Computed values

formula; symmetry; case; method; remark; result
hexagonal La2O3; -; Zr(La)–N(O) pair, charge 0, at a 4-fold site of O, C3v symmetry, local vibrational mode: the 2nd highest of 2, mostly of atoms other than the defect's N; r2SCAN; "its lab check passed, but had no case like this; may lie within the host's longitudinal optical band"; "harmonic wavenumber 564 cm-1; harmonic wavenumber (¹⁵N in place of ¹⁴N at the defect's N) 562 cm-1"
HfO4Zr; Pc, no. 7; W(Hf)–Al(Zr) pair, polar orthorhombic phase, Hf and Zr in alternate (001) planes, charge -2, spin 3/2, about C1 symmetry, nucleus: Hf with 7 O at 2.05 to 2.23 Å, 3.44 Å from the atom with the most spin; HSE06; "hardly checked against measurements for such a metal; the isotropic part lacks core polarization"; "isotropic ¹⁷⁷Hf hyperfine coupling a 5.45 MHz; axial ¹⁷⁷Hf hyperfine coupling b (A∥ = a + 2b) 0.23 MHz"
a shorted capacitor of polar (Pca21) Hf0.5Zr0.5O2 (001) between Si-ended CoSi2(001) electrodes; -; 8 cation planes thick, ordered alloy, fluorite-type CoSi2 strained to fit the film, abrupt single-domain model, polarization counted from cubic fluorite, with 1/2 O removed and 1/2 N added for each outermost cation at its top interface, polarized toward the top interface; r2SCAN+rVV10; "not checked against measurements; the electrode is strained by up to 5.1%"; shift of the top interface's electron barrier from the stoichiometric interface's 0.51 eV
amorphous In-Ga-Zn oxide (In:Ga:Zn = 2:3:1); -; "O atom (neighbours Ga at 1.86 Å (which has 4 O), Ga at 1.93 Å (5 O), In at 2.24 Å (6 O); 2.55 Å from the defect) at interstitial H (charge -1; as H on metal; nearest metals Ga at 1.7 Å, Zn at 1.7 Å, Ga at 2.5 Å, In at 3.5 Å and In at 3.6 Å)"; r2SCAN; "such values missed their lab check; a learned potential made the glass; usually not the lowest form at this charge; includes a lasting rearrangement of the glass"; "quadrupole coupling C_Q of ¹⁷O 3.43 MHz; field-gradient asymmetry η 0.63"
bare Cu2O(111); -; reaction TiCl4 → TiCl3* + Cl* (dissociative adsorption), cell area 1.24 nm²; HSE06-D3(BJ)//r2SCAN+rVV10; "r2SCAN+rVV10 missed its lab check on barriers; its electronic state is in doubt; other bonds change too"; "activation barrier (from the adsorbed state) 0.48 eV; transition-state energy (relative to the separated reactants) -3.01 eV; reverse barrier 0.04 eV"
amorphous In-Ga-Zn oxide (In:Ga:Zn = 2:1:1); -; "Zn atom (bonded to 4 O; 3.89 Å from the defect) at an O vacancy (charge +2; the missing O was bonded to 1 In, 2 Ga and 1 Zn; nearest metals Ga at 2.1 Å, Ga at 2.3 Å, In at 2.7 Å, Ga at 3.0 Å and Zn at 3.0 Å)"; r2SCAN; "such values missed their lab check; a learned potential made the glass; includes a lasting rearrangement of the glass"; "quadrupole coupling C_Q of ⁶⁷Zn 20.8 MHz; field-gradient asymmetry η 0.58"
amorphous In-Ga oxide (In:Ga = 1:2); -; O atom (bonded to 1 In and 2 Ga at 1.88 to 2.06 Å), defect-free, quenched sample 8; r2SCAN with semicore states; "such values missed their lab check; a learned potential made the glass"; quadrupole coupling C_Q of ¹⁷O 5.73 MHz
initially bare rutile TiO2(110), after replacing 3.5 O per nm² by S; -; reaction O(surface) + H2S(g) → S(surface) + H2O(g), 1.15 nm² supercell; rev-vdW-DF2//r2SCAN+rVV10; "not checked against measurements; sensitive to the slab's thickness"; "mean reaction energy (from zero up to this coverage) 0.58 eV; mean reaction energy (from 2.6 per nm² up to this coverage) 0.49 eV"
hafnon (HfO4Si); -; V(Hf)–F(O) pair, charge 0, spin 1/2, about C1 symmetry, nucleus: O with 1 Si at 1.61 Å and 2 Hf at 2.13 to 2.27 Å, 2.73 Å from the atom with the most spin; HSE06; this charge is never the stable one; "isotropic ¹⁷O hyperfine coupling a -1.65 MHz; axial ¹⁷O hyperfine coupling b (A∥ = a + 2b) -4.66 MHz; net spin on the atom (in its Voronoi cell) 0.023 electrons; net p spin on the atom (in its PAW sphere) 0.022 electrons"
nonpolar orthorhombic Pbcn polymorph of HfO2 at cation fractions of 6.25% Mg and 6.25% Mo; -; 0 GPa, Hf28Mg2Mo2O64 quasirandom supercell, single configuration; r2SCAN+rVV10; -; "effective coordination number of Mg 5.8; mean bond length of Mg 2.100 Å; effective coordination number of Hf 5.7; mean bond length of Hf 2.074 Å; effective coordination number of Mo 5.4; mean bond length of Mo 1.896 Å"
elementary step N2H4* → NH2NH* + H* on CO-covered Rh(111) with 9.9 preadsorbed CO per nm²; -; supercell area of 1.01 nm²; rev-vdW-DF2; not checked against measurements; reaction energy (each species adsorbed separately) 0.42 eV
amorphous phase of In-Ga-Zn-O with 1:2:1 cation stoichiometry; -; "O atom (bonded to 1 In and 2 Ga; to 1 In and 3 Ga without the defect; 2.59 Å from the defect) at an O vacancy (charge +2; the missing O was bonded to 1 In and 3 Ga; nearest metals In at 2.0 Å, Ga at 2.3 Å, Ga at 2.3 Å, Ga at 2.6 Å and Ga at 3.4 Å)"; r2SCAN; "such values missed their lab check; a learned potential made the glass; includes a lasting rearrangement of the glass; the sign means little, as η is near 1"; "quadrupole coupling C_Q of ¹⁷O 3.90 MHz; field-gradient asymmetry η 1"
TiN(111), with a full layer of F in the places of the next N; -; recoil ejection of F from the surface, momentum imparted along the outward normal to F lying 0.02 Å below the uppermost atom and held to the surface by 3 F-Ti bonds, 0.93 nm² surface cell at 0 K; RPBE on r2SCAN geometries; not checked against measurements; frozen-atom removal energy (to take neutral F far away with every atom frozen) 5.90 eV
a-Si2N2O with coverages of 1.7 nm⁻² for NH2, 3.4 nm⁻² for OH and 3.4 nm⁻² for NH; -; "etch step (*NH)(*O)Si(OH)2 + H2O(g) + H2O(g) → (*NH)Si(OH)3 + *OH + H2O(g) (H2O breaking the Si-O back bond, with a second H2O as the proton's relay; once the site has reacted with 1 H2O), Si center with bond distances of 1.62, 1.63 and 1.66 Å to O and 1.71 Å to N before reaction, 1.66 Å bond cleaved, 1.18 nm² simulation cell"; rev-vdW-DF2//r2SCAN+rVV10; "r2SCAN+rVV10 missed its lab check on barriers; a higher saddle may lie on the way; its edge-sharing tetrahedra may be unusually reactive; one patch of a glass that a learned potential made; one site of one small amorphous model; the saddle covers only a later part of the step; the saddle covers only part of the step; the surface is metastable, as it has a lower form"; reverse barrier (from the adsorbed products) 1.04 eV
gaseous AgC10H19N2 in the saturated vapor over solid Ag2(C10H19N2)2 (C10H19N2 has SMILES CC(C)(C)N=C1CCC(C)(C)[N-]1); -; molecular solid, P21/c, 2 f.u. per primitive cell; r2SCAN-D4//rev-vdW-DF2; "the same calculation in rev-vdW-DF2 missed its lab check on differences between like compounds; melting and decomposition are ignored; this method overstates metal-organics' vapor pressures, on average over tenfold; a very soft mode may overstate the entropy and pressure"; mole fraction (at the temperature where the vapor pressure is 1 Torr) 4.3e-13
In-Ga-O in the amorphous phase (In:Ga at. ratio 2:1); -; O atom (bonded to 4 In at 2.17 to 2.29 Å), quenched sample no. 7, free of defects; LAK on r2SCAN geometries; "such values missed their lab check; a learned potential made the glass"; quadrupole coupling C_Q of ¹⁷O -2.03 MHz
amorphous phase of In-Ga-Zn-O with 5:1:6 cation stoichiometry; -; Zn atom (bonded to 4 O at 1.96 to 2.06 Å), quenched sample no. 6, free of defects; r2SCAN with semicore states; "such values missed their lab check; a learned potential made the glass"; quadrupole coupling C_Q of ⁶⁷Zn 21.8 MHz
near-interface N vacancy in Si3N4/Si(001); -; 0.3 Å into the a-Si3N4 from interface 1; HSE06; "one site in one model; a nearby site is lower; a lower state of another sort isn't counted; the carrier is trapped on other atoms nearby; the defect moves or rebonds away from this site; this method missed its lab check"; transition level above valence band of Si (+1/0) 0.00 eV
diffusion of the substitutional Sn–V_Al complex along the [1-10]-axis Σ3 (111) symmetric tilt grain boundary of IrAl (CsCl type); -; -; r2SCAN; not checked against measurements; segregation energy from the same defect in bulk IrAl (negative if bound) -0.41 eV
a free-standing (100) film of 6 cation layers cut from non-polar orthorhombic (Pbcn) ZrO2; -; indexed on a 5.0 × 5.6 × 5.2 Å cell, at +1.5% biaxial strain, bare; r2SCAN+rVV10; "not checked against measurements; the Pbcn crystal isn't quite a minimum; it may have no barrier to the lower form; only metastable"; energy above the lowest structure found for this film 84 meV per cation
In-Ga-O in the amorphous phase (In:Ga at. ratio 1:1); -; "O atom (neighbours Ga at 1.83 Å (which has 3 O), In at 2.06 Å (6 O), In at 2.10 Å (5 O); 2.4 Å from the defect) at an O vacancy holding one H (charge -1; as H on metal; the missing O was bonded to 1 In and 3 Ga; nearest metals In at 1.5 Å, Ga at 1.7 Å, Ga at 2.1 Å, Ga at 2.7 Å and Ga at 3.0 Å)"; HSE06 ΔSCF on r2SCAN geometries; "not checked against measurements; a learned potential made the glass; metals trap two of the electrons, and in HSE06 such forms are almost never as stable as charge +1; includes a lasting rearrangement of the glass; without the cell's charged background, about 0.2 eV higher per unit of positive charge"; core-level O 1s binding-energy shift (relative to its element's mean in the defect-free film) -0.20 eV
Ag substituting for Al at the Σ3 (111)[1-10] symmetric tilt grain boundary in CsCl-type RuAl; -; one solute atom per 0.62 nm²; RPBE; not checked against measurements; segregation energy from a substitutional site in bulk RuAl (negative if bound) (most stable site) -1.20 eV
baddeleyite-type HfO2; -; Sr(Hf)–S(O) pair, charge -2, on the O site with 3 Hf at 2.04 to 2.14 Å, atom: Sr with 6 O at 2.28 to 2.51 Å and 1 S at 2.77 Å, part of the defect; r2SCAN; -; Bader charge of Sr (ground state) 1.56 e
gaseous HfF(NMe2)3; -; name: tris(dimethylamido)fluorohafnium; G0W0@ωB97X-D3(BJ)//ωB97X-D3(BJ); not checked against measurements; "binding energy of occupied level 13 (counted from the highest, with levels of like energy grouped) 22.9 eV; binding energy of occupied level 14 (counted from the highest, with levels of like energy grouped) 27.1 eV; binding energy of occupied level 15 (counted from the highest, with levels of like energy grouped) 34.1 eV"